Ga5AlN2As4 (space group #8), C substituting for N (site 1 of 2), sublattice concentration 1/6 by DFT-LDA -> density of states within about 0.4 eV of the Fermi level 0.127 states/eV per atom
intermetallic Nb3VW3 (space group #8) by r²SCAN -> density of states within about 0.4 eV of the Fermi level 0.819 states/eV per atom